Ti3SiC2 (#194), Pt_i center by r²SCAN → Bader charge of Pt -2.01 e, magnetic moment of Pt 0 μB, relaxation volume 14.3 Å³, shortest Pt-Si distance 2.31 Å, shortest Pt-Ti distance 2.52 Å
amorphous InGaZnO4 surface at a coverage of 6.9 OH per nm², Pt atom (bonded to 4 C, and to 2 O of the surface) of intact adsorbed Pt(MeCp)Me3, adsorbed at an areal density of 0.86/nm² by r2SCAN on r2SCAN+rVV10 geometries (remark: one small patch, and a learned potential made the glass; the surface is metastable, as it has a lower form; partly dissociated, with a bond stretched by over 18%; a bond of the surface opens) → Bader charge of Pt (ground state) 0.71 e, Bader charge of Pt (with the core hole, counting its charge) 0.69 e, adsorbate's gain of Bader electrons with the core hole (which overstates the charge transfer) 0.23